Calculated properties

free-standing wurtzite (P6_3mc) AlN(11$\bar{2}$0) slab with 10 cation layers, 27 Å² surface cell, 1 HCl added to each of the top and bottom faces by r2SCAN+rVV10 (remark: not checked against measurements) -> γ$_{surf}$ (mean of both faces, relative to the crystal and free HCl at 0 K) 0.95 J m-2, energy relative to bulk wurtzite (P63mc) and isolated HCl at 0 K 157.9 meV per cation, ΔE per adsorbed HCl with respect to the clean film (negative when adsorption is favored) -2.992 eV